Calculated properties

cluster of 2 iridium atoms on the (101) face of α-cristobalite SiO2 bearing 4.9 silicon-bound CH3 groups per square nanometer, unreacted with the surface by rev-vdW-DF2 (remark: the same calculation in r2SCAN+rVV10 missed its lab check; rests on an intact structure that is metastable against reacting with the surface; the flat form isn't level) => energy of the heaped or upright form less the flat-lying form -0.30 eV
gaseous Nb(NtBu)Br⁺, cation of: bromo(tert-butylimido)niobium by ωB97M-V//ωB97X-D3(BJ) => ground-state spin multiplicity 2
the gas-phase reaction Sc(OEt)3 → ScH(OEt)2 + MeCHO by r2SCAN-D4//PBE0-D3(BJ) (remark: not checked against measurements; the saddle lies below the separated products) => activation enthalpy at 298 K (one step) 148.2 kJ/mol
H2O + Cl → HCl + OH reaction with all species adsorbed on Co/Si-terminated CoSi2(110) by harmonic transition-state theory on rev-vdW-DF2 (remark: this method missed its lab check on barriers) => log10 of the forward rate constant in s⁻¹ (200 °C, per site at unit coverages) 9.2, log10 of the forward rate constant in s⁻¹ (300 °C, per site at unit coverages) 9.7, log10 of the forward rate constant in s⁻¹ (400 °C, per site at unit coverages) 10.0, log10 of the backward rate constant in s⁻¹ (300 °C, per site at unit coverages) 11.4
bare Cu(111), reaction [C2H5O]* + Hf(NMe2)4 → NMe2* + [C2H5O]Hf(NMe2)3 (Hf(NMe2)4 = tetrakis(dimethylamido)hafnium) at a full inhibitor layer of ethanol (bound by EtOH → C2H5O* + ½ H2; 4.7 per nm²), 1.48 nm² cell by rev-vdW-DF2//r2SCAN+rVV10 (remark: not checked against measurements; the separated products may be too high) => reaction energy (from the separated reactants to the separated products) 0.15 eV
Al2La (space group Fd-3m, #227), 0.2 at.% excess La by PBEsol + dilute-defect thermodynamics (remark: the same calculation in r2SCAN missed its lab check on diffusion in compounds; a lower path may exist) => effective activation energy at 300 °C of diffusion by the La interstitial, formation plus migration 4.29 eV
Al3Sc (space group Pm-3m, #221), free-standing [100] nanowire (d = 2.16 nm), 88 atoms per repeat, as Al66Sc22 by PBEsol on rescaled r2SCAN geometries (remark: not checked against measurements) => excess energy over the bulk crystal (0 K) 0.326 eV/atom, excess energy per nominal surface area (0 K) 1.67 J/m²
3C-SiC (F-43m) with Al on 3.12% of the C sites (1.5×10²¹ cm⁻³), periodic array of neutral dopants, at the undoped r2SCAN lattice, no spin-orbit coupling by HSE06 on r2SCAN geometries (remark: not checked against measurements) => calculated band gap of the undoped host 2.223 eV
Al atom inserted into amorphous Na2Si2O5, charge +3, Fermi level at mid-gap, mean over cells' lowest sites by PBEsol on r2SCAN geometries (remark: not checked against measurements; a learned potential made the glass) => solution energy (against bulk Al) -3.14 eV, solution energy (against a free Al atom) -6.94 eV
dissociative electron attachment to gas-phase C2F5CH2OH forming CH2OH⁻ and C2F5, parent molecule: 2,2,3,3,3-pentafluoro-1-propanol by ωB97M-V//ωB97X-D3(BJ) (remark: not checked against measurements) => thermochemical threshold energy at 0 K 4.17 eV
bare Mo(110) vs. β-Si3N4(0001) (6.0 nm⁻² OH, 6.0 nm⁻² NH), initial uptake of MoCl5 after the inhibitor ethanol (100 Pa; a layer with a one-molecule gap in each cell wherever it stays), precursor at 10 Pa by transition-state theory on r2SCAN+rVV10 (no better than guessing on published processes) (remark: this method missed its lab check on sticking probabilities; first steps on ideal surfaces, not a film's selectivity; the limits are for a further step that takes 1 s or no time; the slab has a lower form; this approach missed its lab check on selectivity; uptake on Mo(110) is rough; uptake on hydroxylated Si3N4 may be too high) => lower limit of log10 of the uptake rate on Mo(110) over that on hydroxylated Si3N4 (250 °C) 0.0, upper limit of log10 of the uptake rate on Mo(110) over that on hydroxylated Si3N4 (250 °C) 4.8
Nb(110) bearing 3.3 terrace F per nm², etch step *NbF4 + *F → NbF5(g) (the Nb is an adatom, and takes F from the terrace), 1.23 nm² cell by RPBE//r2SCAN+rVV10 (remark: not checked against measurements; no saddle was found) => activation barrier 1.88 eV
rock salt GaN with Dy on 8.33% of the cation sites, stress-free, one quasi-random Ga44Dy4N48 cell by HSE06 on r2SCAN+rVV10 geometries (remark: this method missed its lab check; 4f levels left out) => calculated band gap (counting any defect levels) 1.8 eV
NH2* on Ru(10-15) by rev-vdW-DF2 => net Bader charge on the adsorbate -0.34 e, work function change on adsorption (one adsorbate per 1.35 nm²) -0.28 eV, highest harmonic wavenumber of the adsorbate 3452 cm-1
the gas-phase dissociative electron attachment e⁻ + ZnF → Zn + F⁻ by r2SCAN-D4//ωB97X-D3(BJ) (remark: not checked against measurements) => thermochemical threshold energy at 0 K -0.17 eV
MgGa2 (space group Pbam, #55), r2SCAN structure, axes c < a < b by r2SCAN+SOC + Boltzmann transport with a constant mean free path (remark: the same calculation in r2SCAN missed its lab check; so anisotropic that a polycrystal's value can lie far from the mean) => apparent carrier density from the size of the mean Hall coefficient at 295 K 2.09 ×10²² cm⁻³, Hall mobility at 295 K per nm of mean free path 1.65 cm²/(V s)
clean InP(110) slab, surface P atom (bonded to 3 In, and to Mo of the adsorbate; 0.4 Å below the adsorbate-free surface's top heavy atom) beside the adsorbed product of the step MoO2Cl2 → MoO2Cl* + Cl*, coverage 0.68 per nm² by r2SCAN ΔSCF on r2SCAN+rVV10 geometries (remark: its lab check passed, but had no case like this; the product may have lower forms) => core-level P 2p3/2 binding energy (from the vacuum level of the adsorbate-free surface, calibrated to one measured line) 133.97 eV, core-level P 2p3/2 binding-energy shift (relative to the substrate's own line) 0.64 eV, initial-state part of the P 2p3/2 shift (relative to the substrate's own line) 0.45 eV, final-state (screening) part of the P 2p3/2 shift (relative to the substrate's own line) 0.19 eV
monoclinic HfO2 (space group P2_1/c, #14), Au_Hf defect, charge -1, atom: O with 1 Au at 1.96 Å and 2 Hf at 2.03 to 2.19 Å, 2.0 Å from the defect by r2SCAN ΔSCF (remark: such values missed their lab check) => core-level O 1s binding-energy shift (relative to the same site in the perfect crystal) 0.10 eV, core-level O 1s binding-energy shift (relative to the mean over O's sites in the perfect crystal) -0.14 eV, initial-state part of the O 1s shift (relative to the same site in the perfect crystal) 0.48 eV, final-state (screening) part of the O 1s shift (relative to the same site in the perfect crystal) -0.38 eV
CH2CHC(O)CHCHC* → CH2CHC(O)CHCC* + H* on Rh(211) by rev-vdW-DF2 (remark: this method missed its lab check) => activation barrier from the adsorbed reactant 0.79 eV
a-In-Ga-O (In:Ga = 1:2) containing an F_i defect, at a site where it rests at charge -1 as a fluoride ion, with F bonded to Ga at 2.01 Å, Ga at 2.05 Å, Fermi level at the conduction band minimum, against ½F2 by hybrid DFT (HSE06) (remark: a learned potential made the glass; not checked against measurements; one site in one model) => formation energy (charge -1) -3.25 eV
a regular Ga-O bond near the interface of amorphous Al2O3 on amorphous InGa3Zn2O8, 1.3 Å into the amorphous Al2O3 from interface 1, total charge 0, reaction: among the atoms of Ga-O + H2, a step that breaks H-H and forms O-H and Al-H by r2SCAN + transition-state theory with a kT/h prefactor (remark: one path at one site in one model; a more direct path may be much lower; a higher saddle may be missing; not checked against measurements) => log10 of the zero-point-corrected forward rate per second (at 125 °C) -6.2, log10 of the zero-point-corrected forward rate per second (at 400 °C) 1.8, log10 of the zero-point-corrected reverse rate per second (at 125 °C) 6.0, log10 of the zero-point-corrected reverse rate per second (at 400 °C) 9.1
gas-phase reaction SiH2(CH3)2 → SiH2CH3 + CH3 by CCSD(T)//PBE0-D3(BJ) (remark: not checked against measurements) => reaction enthalpy at 298 K 373.5 kJ/mol
gaseous CF2CCHCCF, 10 Pa in 100 Pa of N2 by unimolecular rate theory on PBE0-D3(BJ) (remark: the same calculation in ωB97M-V missed its lab check on main-group rates; faster routes may be missing) => log10 of an upper bound on the total one-step unimolecular decomposition rate in s⁻¹ (100 °C) -28.3, log10 of an upper bound on the total one-step unimolecular decomposition rate in s⁻¹ (200 °C) -18.7, log10 of an upper bound on the total one-step unimolecular decomposition rate in s⁻¹ (300 °C) -12.4, log10 of an upper bound on the total one-step unimolecular decomposition rate in s⁻¹ (400 °C) -8.0, temperature at which an upper bound on the total one-step unimolecular decomposition rate reaches 0.01 s⁻¹ 610 °C
wet-etch step in which aqueous OH⁻ breaks the Sn-O bond of the SnO2 cluster model Sn(OH)3-OSn(OH)3, 4 further explicit waters, etchant at 1 mol/L, hydrolysis by ωB97M-V/C-PCM//B3LYP-D4 (remark: this method missed its lab check; the metal has fewer neighbors than in many solids, so may react far more easily than its film; the metal may hold too few waters; ωB97M-V's barriers on metals are below measured ones; forms with a further bridge, which can be much lower, were left out) => Gibbs energy barrier at 25 °C (largest rise from the reactants or any minimum reached first) 47.1 kJ/mol, log10 of the Eyring rate per bond in s⁻¹ (25 °C, 1 mol/L of etchant) 4.5
O-site vacancy in amorphous quaternary In–Ga–Zn–O, In:Ga:Zn = 3:2:1, 174-atom sample no. 8 by DFT (r2SCAN) (remark: a learned potential made the glass; not checked against measurements; the RPA puts such levels lower in energy) => transition level below conduction band (+2/0, between each charge's most stable site) -0.14 eV
superlattice of alternating rutile TiO2 and SnO2 layers in the (101) orientation, 1 and 1 cation planes in turn, stress-free, space group Pc, the ideal rutile cell's axes, single domain at 0 K and fixed strain by r2SCAN+rVV10 with PBEsol's Born charges and ε∞ (remark: this method missed its lab check; the cell is polar, so this may be a frozen ferroelectric's response; undoped rutile TiO2 comes out much too soft) => permittivity between fields of ±1 MV/cm (normal to the layers) 22.9, polarization induced by 1 MV/cm (normal to the layers) 1.94 μC/cm², energy density stored at 1 MV/cm (normal to the layers) 0.97 J/cm³
4H-SiC, (Ga_Si–V_C) defect complex, on the hexagonal site of Si and the quasi-cubic site of C, net spin 1 μB at charge 0 and 0 μB at charge -1, in a metastable form at charge 0 by DFT (r2SCAN) (remark: this method missed its lab check) => transition level above valence band (0/-1) 2.10 eV, transition level below conduction band (0/-1) 0.50 eV
one Ru atom adsorbed on the Mo(110) slab with an applied equibiaxial tensile strain of 1.5% by r2SCAN+rVV10 (remark: this method missed its lab check on metal adatoms) => adsorption energy from the free atom (negative if bound) -6.248 eV
underdense amorphous InGaZnO4 of density 4.75 g/cm³, In atom (neighbours O at 2.07, 2.08, 2.12, 2.17 and 2.22 Å; nearest metal Ga at 2.84 Å; 5.06 Å from the defect) at an O vacancy (charge +1; the missing O was bonded to 1 In and 2 Ga; nearest metals In at 1.7 Å, Ga at 1.8 Å, Ga at 2.3 Å, Ga at 3.2 Å and Ga at 3.6 Å) by HSE06 on r2SCAN geometries (remark: a learned potential made the glass; this form is never the stable one in HSE06) => net s spin on the atom (in its PAW sphere) 0.010 electrons, net p spin on the atom (in its PAW sphere) 0.006 electrons, net d spin on the atom (in its PAW sphere) 0.001 electrons
polar o-Hf0.5Zr0.5O2 with 3.12% of the cations replaced by Ca and 1.56% of the O sites left vacant as compensation, clamped to the polar phase's (111) plane at -1% biaxial strain, in its own lowest orientation, one quasi-random Zr16Hf15CaO63 cell by r2SCAN+rVV10 (remark: not checked against measurements) => calculated band gap (counting any defect levels) 4.0 eV
diamond cubic Si (space group Fd-3m, #227), (Pt_Si–O_i) defect complex, charge 0, atom: Si with 1 O at 1.62 Å, 1 Pt at 2.31 Å and 2 Si at 2.34 Å, 1.6 Å from the defect by HSE06 ΔSCF on r2SCAN geometries (remark: such values missed their lab check; one k-point can split like atoms by about 0.3 eV; the frozen core may make Si's shifts 10 to 20% too large) => core-level Si 2p binding-energy shift (relative to the perfect crystal) 0.68 eV
TiN(111), with a full layer of O in the places of the next N, and H on one O in three versus amorphous SiO2 with 4.1 OH per nm², initial uptake of MoCl5 after the inhibitor butylphosphonic acid (100 Pa; a layer with a one-molecule gap in each cell wherever it stays), precursor at 10 Pa by transition-state theory on rev-vdW-DF2//r2SCAN+rVV10 (no better than guessing on published processes) (remark: this method missed its lab check on sticking probabilities; first steps on ideal surfaces, not a film's selectivity; one patch of a glass that a learned potential made; the slab has a lower form; this approach missed its lab check on selectivity; uptake on oxidised TiN is rough) => log10 of the uptake rate on oxidised TiN over that on SiO2 (250 °C) 0.9, log10 of the uptake rate on oxidised TiN over that on SiO2 (400 °C) 1.0, log10 of the uptake rate on oxidised TiN over that on SiO2 (550 °C) 1.0